DFT results

- CSi (F-43m), O_C substitutional defect at a 30° Shockley partial with C core, Burgers vector 1/6⟨112⟩, line along ⟨110⟩, glide plane (111), core structure: glide set, with its core atoms paired along the line, one defect per 12.3 Å of line: DFT-r2SCAN (remark: this method missed its lab check in Si) defect–dislocation binding energy at midgap E_F, q = +1 at the core and q = +2 in the bulk, positive for attraction 2.95 eV, binding energy to the dislocation in charge state +1 (positive = attractive) 3.52 eV, binding energy to the dislocation in charge state 0 (positive = attractive) 4.22 eV
- Si (Fd-3m), gold replacing silicon at the Shockley partial of 90° character, Burgers vector 1/6⟨112⟩, line along ⟨110⟩, glide plane (111), core structure: glide set, with the single-period reconstruction, one defect per 15.4 Å of line: HSE06 on r2SCAN geometries (remark: the same calculation in r2SCAN missed its lab check; may be wrong, to judge by measurements) binding energy to the dislocation in charge state 0 (positive = attractive) 1.60 eV
- Ge (Fd-3m), interstitial Ti at the perfect screw dislocation, Burgers vector 1/2⟨110⟩, line along ⟨110⟩, core structure: glide set, reconstructed with a double period, one defect per 16.1 Å of line: HSE06 on r2SCAN geometries (remark: the same calculation in r2SCAN missed its lab check in Si; the core shifts or is rebuilt, so it depends on the defects' spacing; an electronic state is unsure) binding energy of the defect to the dislocation, positive for attraction, Fermi level 48% of the way from VBM to CBM, charge state -1 at the core vs +1 in the bulk 1.07 eV
- AsGa (F-43m), Se_As substitutional defect at a 90° Shockley partial with As core, Burgers vector 1/6⟨112⟩, line along ⟨110⟩, glide plane (111), core structure: glide set, with the double-period reconstruction, one defect per 16.0 Å of line: DFT-r2SCAN (remark: this method missed its lab check in Si; includes the potential of a charged line, which depends on the cell) E_b to the dislocation (E_b > 0 attractive), E_F − E_VBM = 0.2 eV -0.01 eV, E_b to the dislocation (E_b > 0 attractive), E_F − E_VBM = 0.82 eV 1.68 eV